DFT results

formula; symmetry; case; theory; remark; result
indium phosphide; F-43m; substitutional Si on the P site at the In-core undissociated 60° dislocation, Burgers vector 1/2⟨110⟩, line along ⟨110⟩, glide plane (111), core structure: glide set, with a 5/7 ring and a single period, one defect per 16.7 Å of line; r2SCAN; "this method missed its lab check in Si; includes the potential of a charged line, which depends on the cell"; binding energy to the dislocation (positive if they attract, charge -1) 0.70 eV
silicon carbide; F-43m; O substituting for C at the C-core Lomer edge dislocation, Burgers vector 1/2⟨110⟩, line along ⟨110⟩, glide plane (001), core structure: 5/7 ring, one defect per 12.3 Å of line; dielectric-dependent r2SCAN hybrid on r2SCAN geometries; "the same calculation in r2SCAN missed its lab check in Si; may be much too strong, as the cell's other dislocations add to the shear; the crystal between the cell's cores is strongly sheared"; binding energy to the dislocation (positive if they attract, charge +2) 1.21 eV